First-principles data

According to r2SCAN+U, monoclinic Fe2B3O6(OH)2 in Cm has a largest local moment of 3.98 Bohr magnetons, a spontaneous magnetization of 0.00 T and a lowest energy among non-FM spin configurations, referenced to FM of -16 meV per magnetic atom.
According to r2SCAN+U, tetragonal NiHfWO6 in P42nm (remark: the magnetic order is undecided) has a largest local moment of 1.71 Bohr magnetons, a spontaneous magnetization of 0.23 T and a lowest energy among non-FM spin configurations, referenced to FM of 0.0 meV per magnetic atom.
According to r²SCAN, CsCl-type GdCd in Pm-3m has a largest local moment of 7.39 Bohr magnetons, a spontaneous magnetization of 1.73 T, an unsigned degree of spin polarisation at E_F of 1 % and a lowest energy among non-FM spin configurations, referenced to FM of 34 meV per magnetic atom.
According to r2SCAN+U+rVV10, pyrophanite (MnTiO3) in R-3 has a largest local moment of 4.14 Bohr magnetons, a spontaneous magnetization of 0.00 T and a lowest energy among non-FM spin configurations, referenced to FM of -29 meV per magnetic atom. In the lab, it shows an ordered moment of 4.55 μB (I, for Mn, neutron diffraction).
According to r²SCAN, tetragonal GdMg4Pd5 in P4/m has a largest local moment of 7.06 Bohr magnetons, a spontaneous magnetization of 0.00 T, an unsigned degree of spin polarisation at E_F of 0.0 % and a lowest energy among non-FM spin configurations, referenced to FM of -3 meV per magnetic atom.
According to r2SCAN+U+rVV10, monoclinic FeNbI6 in C2 (remark: the magnetic order is undecided) has a largest local moment of 3.59 Bohr magnetons, a spontaneous magnetization of 0.00 T and a lowest energy among non-FM spin configurations, referenced to FM of -6 meV per magnetic atom.
At the r²SCAN level, hexagonal ScTiFe4 in P63mc shows a largest local moment of 2.59 Bohr magnetons, a spontaneous magnetization of 0.96 T and an unsigned degree of spin polarisation at E_F of 10 %.
At the r2SCAN+U level, cubic Rb2MnVF6 in Fm-3m shows a largest local moment of 4.26 Bohr magnetons, a spontaneous magnetization of 0.16 T and a lowest energy among non-FM spin configurations, referenced to FM of -2 meV per magnetic atom.